hexagonal ZrNiBe (P63/mmc)
functional: r2SCAN meta-GGA
cell volume per atom: 13.9 Å^3/atom

monoclinic SrPb(CO3)2 (Pm)
functional: r2SCAN meta-GGA
net spin moment: 0.00 μB/atom

SrNiN (P42/mmc)
functional: r2SCAN with the coupling to phonons
γ (r2SCAN): 3.13 mJ/(mol K²)

tetragonal Th2Ge (I4/mcm)
functional: r2SCAN meta-GGA
net spin moment: 0.00 μB/atom

tetragonal Tc2RuSi2 (I4/mmm)
functional: r2SCAN meta-GGA
D_calc: 9.13 g/cm^3
E_coh: 6.13 eV atom⁻¹
N(EF): 0.398 per eV per atom

LiGaH4 (I41/amd)
functional: r2SCAN+rVV10
D_calc: 2.20 g/cm^3
E_coh: 2.47 eV atom⁻¹

rhombohedral NaBiNb2S4 (R-3m)
functional: r2SCAN+rVV10, for the best-conducting or the mean polarisation
interband onset energy (interband ε₂ = 1, best-conducting or average polarisation): 0.45 eV
Epl of the lowest plasmon mode (best-conducting or average polarization): 3.84 eV

monoclinic CsKSc2O4 (Pm)
functional: r2SCAN, of the electrons alone, at long wavelengths
n: 1.975
optical anisotropy Δn: 0.095

Ir4Te7Se (P3m1)
functional: r2SCAN+rVV10
D_calc: 10.12 g/cm^3
formation energy ΔEcp relative to the most competing phases: 55 meV/atom
E_coh: 4.52 eV atom⁻¹
N(EF): 0.59 per eV per atom

rhombohedral Sn3Te2I2 (R-3m)
functional: r2SCAN meta-GGA
ΔEf: -0.37 eV atom⁻¹

trigonal CaCd2P2 (P-3m1)
functional: HSE06 with spin-orbit coupling
difference between the direct and fundamental band gaps (HSE06+SOC): 0.00 eV
SOC-induced band gap narrowing (HSE06): 0.02 eV

K2Ti(BO3)2 (R-3m)
functional: HSE06, of the electrons alone, at long wavelengths
optical anisotropy Δn: 0.230
n: 1.801